Simulation summary

[rev-vdW-DF2] elementary step CCCHCO* + * → CHCC* + CO* on Ir(100) (remark: not checked against measurements): surface reaction energy ΔE, each adsorbate in its own cell = -0.34 eV
[r²SCAN+rVV10] O(2×1)/Mo(110) (θ = 0.50 ML, threefold hollow), reaction Hf(NMe2)4 → Hf(NMe2)3* + NMe2* (dissociative adsorption), lateral cell area of 1.12 nm² (remark: not checked against measurements): product energy referenced to the separated reactants = -3.51 eV, E(product, best site found) − E(separated reactants) = -3.79 eV
[HSE06-D3(BJ)//r²SCAN+rVV10] otherwise clean Ge(001)-2×1, reaction GeCl3* → GeCl2* + Cl* (decomposition of an adsorbed fragment; the group's Cl moves to a surface Ge atom that is two bonds from its site, and its Ge atom bonds to a surface Ge atom that is bonded to its site) at neighbouring atoms of two dimers in one row (Ge-GeCl3 and Ge-Cl), 2.56 nm² cell (remark: not checked against measurements; other bonds change too; the surface rearranged as it relaxed): ΔE_rxn = 0.21 eV
[r²SCAN+rVV10//rev-vdW-DF2] splitting of chemisorbed PH3 into adsorbed PH2 and a hydrogen adatom on Si-terminated Mo5Si3(110) (remark: not checked against measurements): surface reaction energy ΔE, each adsorbate in its own cell = -0.99 eV